| Formula | Symmetry | System | Functional | Remark | Result | lab value |
|---|---|---|---|---|---|---|
| Sb3 Sc1 Se2 Te4 | - | antimony-site tin (site 2 of 3) in a sheet, 1 out of 6 | DFT (PBE) | - | unit cell dimension a 4.154 Å; b-axis length 7.377 Å; thickness between the outermost atoms 7.067 Å; mean distance between the dopant and its 6 nearest neighbours 2.983 Å; ΔA_atom/A_atom 0.057 % | - |
| lead germanide PbGe5 | C2/m | (110) slab, 8.0 Å thin film | r²SCAN+D3(BJ) | doubtful: it includes the strain energy of another functional's geometry | γ_surf 0.9 J m-2 | - |
| cobalt nickel silicide CoNi2Si6 | P-3m1 | (10-10) slab, 13.2 Å thin film | DFT (r2SCAN) | doubtful | electronic DOS in a window of about ±0.2 eV centered on the Fermi energy 0.297 states/eV per atom | - |
| MgSnGe2O4 | Amm2 | - | DFT (r2SCAN) | doubtful | m_h* (harmonic average over directions) 1.298 mₑ | - |
| B1 Na3 P2 | P21/c | - | optB88-vdW | doubtful: it includes the strain energy of another functional's geometry | ΔE_f -0.4 eV per atom | - |
| barium tin sulfide BaSnS2 | - | (010) surface slab, ≈12 Å thick, Ba → Pb substitution at the outermost Ba sites | PW91 | - | computed lowest direct band-gap energy E_dir 1.841 eV | - |
| BAl2P2As | Imm2 | - | DFT (PBEsol) | - | average volume per atom 18 A^3/atom | - |
| TiWAl6 | P4/mmm | neutral Ti vacancy, 32-atom cell | revTPSS | - | electronic DOS in a window of about ±0.4 eV centered on the Fermi energy 0.399 states/eV per atom | - |
| Al2 As1 Ga1 P2 | P3m1 | (11-20) slab, 5.9 Å thin film | DFT (PBEsol) | - | E_vac − E_VBM 5.5 eV | - |
| Pt1 Se1 Te1 | P3m1 | (11-20) slab, 3.9 Å thin film | DFT (PBE) | - | EA 3.9 eV | - |
| Cs2TeCl6 (cesium tellurium chloride) | Fm-3m | (111) slab, 17.4 Å thin film | HSE06@PBE | - | E_vac − E_VBM 6.4 eV | - |
| tantalum niobium tungsten carbide Ta3NbW2C6 | P-62m | - | DFT (PBE) | - | electronic DOS in a window of about ±0.4 eV centered on the Fermi energy 0.611 states/eV per atom | - |
| rock-salt CsCl | Fm-3m | (110) surface, 7.3 Å film | DFT-LDA | doubtful: it includes the strain energy of another functional's geometry | γ_surf 0.3 J m-2 | - |
| Mo1 S3 Se3 W2 | Cm | atomically thin sheet, 2L | HSE06@PBE | doubtful | E_vac − E_VBM 5.5 eV | - |
| yttrium indium aluminum nitride YInAl2N4 | R3m | (11-20) slab, 7.8 Å thin film | hybrid DFT (HSE06) | - | computed lowest direct band-gap energy E_dir 1.751 eV | - |
| tantalum molybdenum selenide TaMoSe4 | Cm | - | DFT-LDA | - | average volume per atom 20 A^3/atom | - |
| As1 Br1 Sb4 Te4 | - | atomically thin sheet | HSE06@PBE | doubtful | E_vac − E_VBM 5.4 eV | - |
| B2 PtAl | Pm-3m | (110) surface, 15.3 Å film | optB88-vdW | doubtful: it includes the strain energy of another functional's geometry | γ_surf 1.1 J m-2 | - |
| tungsten molybdenum telluride WMoTe4 | C2/m | - | rev-vdW-DF2 | doubtful | electron band mass 0.47 mₑ | - |
| As1 Nb3 P3 Ta1 | Pmm2 | - | DFT (PBE) | - | ΔE_f -0.9 eV per atom | - |
| tantalum lead selenide TaPbSe2 | P-6m2 | - | DFT (PBE) | - | ΔE_f -0.7 eV per atom | - |
| Al4 F3 N3 | C2 | - | PET-MAD-S 1.6 (machine-learned potential) | - | ΔE_f -2.2 eV per atom | - |
| S1 Se1 Ti1 | P3m1 | atomically thin sheet, 3L | optB88-vdW | - | work function 5.6 eV | - |
| AlSb (aluminum antimonide) | - | (110) slab, 13.1 Å thin film | HSE06@PBE | - | computed electronic band gap 1.2 eV | bulk AlSb (F-43m): band gap 1.63 eV (300 K) |
| Al2 As1 P1 | R3m | neutral phosphorus vacancy defect, pure-element reservoirs, 28-atom supercell | DFT (PBEsol) | - | formation enthalpy 4.2 eV | - |
| Ge1 Si1 Sn2 | - | (010) surface slab, thickness t ≈ 8 Å (ordered-cell indices), C substitution at the outermost Ge sites | DFT (r2SCAN) | - | work function 4.2 eV | - |
| intermetallic RuRhAl2 | P4/mmm | - | PET-OMAD-S (machine-learned potential) | - | C44 119.4 GPa; VRH Poisson's ratio 0.263 | - |
| Cd6 S3 Se1 Te2 | P3m1 | tellurium-site iodine (site 1 of 2), 1 out of 6 | PBEsol+D3(BJ) | - | computed E_gap (HOMO-LUMO) 0.000 eV | - |
| Sr2MnO4 | I4/mmm | (001) surface, 6.3 Å film | DFT (r2SCAN) | not the ground state | net magnetization 0.4 μ_B/atom | - |
| TiSe2 (titanium diselenide) | - | titanium-site hafnium in a sheet, 1 out of 12 | RPBE | - | EA 5.2 eV | - |
| body-centered tetragonal zinc oxide | - | (110) slab, 5.9 Å thin film | DFT (r2SCAN) | - | E_vac − E_VBM 6.5 eV | ZnO (P63mc): ionisation energy 7.82 eV (photothreshold) |
| indium gallium antimonide InGaSb2 | P3m1 | - | DFT (PBE) | doubtful | C44 18.61 GPa; VRH Poisson's ratio 0.261; empirically estimated Vickers hardness 3.402 GPa; aggregate compressional wave velocity V_P 3.608 km/s; polycrystalline shear wave velocity 2.053 km/s; Debye temperature from elastic constants 211.3 K | - |